Computed values

With r2SCAN shifted to the HSE06 gap, we obtain for RbNa2BeF6 (space group C2/c) an onset of direct absorption at 1 per μm of 3.60 eV, a theoretical onset above band gap of 0.03 eV, an onset of direct absorption at 10 per μm of 5.40 eV, a direct absorption at 589 nm of 0.00 per μm and an efficiency of an ideal solar cell 0.5 μm thick by direct absorption of 0.6 %.

Calculations on Ba1 O3 Si1 (space group C2/c, no. 15) with r2SCAN shifted to the HSE06 gap yield an onset of direct absorption at 1 per μm of 7.01 eV, a theoretical onset above band gap of 0.73 eV, an onset of direct absorption at 10 per μm of 7.67 eV, a direct absorption at 589 nm of 0.00 per μm and an efficiency of an ideal solar cell 0.5 μm thick by direct absorption of 0.0 %.

With r2SCAN+rVV10 shifted to the HSE06 gap, we obtain for Br1 S1 Sc1 (space group Pmmn, no. 59) an onset of direct absorption at 1 per μm of 3.37 eV, a theoretical onset above band gap of 0.29 eV, an onset of direct absorption at 10 per μm of 3.70 eV, a direct absorption at 589 nm of 0.00 per μm and an efficiency of an ideal solar cell 0.5 μm thick by direct absorption of 1.8 %.

Calculations on Cl8 K3 Mn1 Na3 (space group R-3m, no. 166) with r2SCAN+U+rVV10 shifted to the HSE06 gap yield an onset of direct absorption at 1 per μm of 6.37 eV, a theoretical onset above band gap of 1.09 eV, an onset of direct absorption at 10 per μm of 6.83 eV, a direct absorption at 589 nm of 0.00 per μm and an efficiency of an ideal solar cell 0.5 μm thick by direct absorption of 0.0 %.

With r2SCAN+rVV10 shifted to the HSE06 gap, we obtain for Br2 Cl3 Cs5 (space group C2/m, no. 12) an onset of direct absorption at 1 per μm of 5.80 eV, a theoretical onset above band gap of 0.07 eV, an onset of direct absorption at 10 per μm of 6.46 eV, a direct absorption at 589 nm of 0.00 per μm and an efficiency of an ideal solar cell 0.5 μm thick by direct absorption of 0.0 %.

With r2SCAN+U+rVV10 shifted to the HSE06 gap, we obtain for Cl6 Cr1 In1 Rb1 (space group C2, no. 5) an onset of direct absorption at 1 per μm of 3.04 eV, a theoretical onset above band gap of 0.02 eV, an onset of direct absorption at 10 per μm of 4.75 eV, a direct absorption at 589 nm of 0.00 per μm and an efficiency of an ideal solar cell 0.5 μm thick by direct absorption of 0.7 %.

With r2SCAN+rVV10 shifted to the HSE06 gap, we obtain for C12H22CoO6 (space group P-1) an onset of direct absorption at 1 per μm of 4.29 eV, a theoretical onset above band gap of 0.55 eV, an onset of direct absorption at 10 per μm of 4.40 eV, a direct absorption at 589 nm of 0.00 per μm and an efficiency of an ideal solar cell 0.5 μm thick by direct absorption of 0.0 %.

Calculations on Ge1 O9 Rb2 Si3 (space group P6_3/m, no. 176) with r2SCAN shifted to the HSE06 gap yield an onset of direct absorption at 1 per μm of 7.45 eV, a theoretical onset above band gap of 1.19 eV, an onset of direct absorption at 10 per μm of 7.98 eV, a direct absorption at 589 nm of 0.00 per μm and an efficiency of an ideal solar cell 0.5 μm thick by direct absorption of 0.0 %.

With r2SCAN+U shifted to the HSE06 gap, we obtain for Ba1 Co3 H2 O10 V2 (space group R-3m, no. 166) an onset of direct absorption at 1 per μm of 3.90 eV, a theoretical onset above band gap of 0.09 eV, an onset of direct absorption at 10 per μm of 4.06 eV, a direct absorption at 589 nm of 0.00 per μm and an efficiency of an ideal solar cell 0.5 μm thick by direct absorption of 0.1 %.

With r2SCAN shifted to the HSE06 gap, we obtain for MgZn2TeO6 (space group C2/c) an onset of direct absorption at 1 per μm of 3.91 eV, a theoretical onset above band gap of 0.28 eV, an onset of direct absorption at 10 per μm of 4.83 eV, a direct absorption at 589 nm of 0.00 per μm and an efficiency of an ideal solar cell 0.5 μm thick by direct absorption of 0.1 %.

With r2SCAN shifted to the HSE06 gap, we obtain for F2 La2 O1 Se1 (space group P6_3/m, no. 176) an onset of direct absorption at 1 per μm of 3.80 eV, a theoretical onset above band gap of 0.20 eV, an onset of direct absorption at 10 per μm of 4.23 eV, a direct absorption at 589 nm of 0.00 per μm and an efficiency of an ideal solar cell 0.5 μm thick by direct absorption of 0.3 %.

With r2SCAN shifted to the HSE06 gap, we obtain for RbLi(NO3)2 (space group C2/c) an onset of direct absorption at 1 per μm of 5.54 eV, a theoretical onset above band gap of 0.21 eV, an onset of direct absorption at 10 per μm of 6.63 eV, a direct absorption at 589 nm of 0.00 per μm and an efficiency of an ideal solar cell 0.5 μm thick by direct absorption of 0.0 %.